hcp Ag [P63/mmc] was studied in PBEsol, where its density of states within about 0.2 eV of the Fermi energy equals 0.289 states/eV per atom.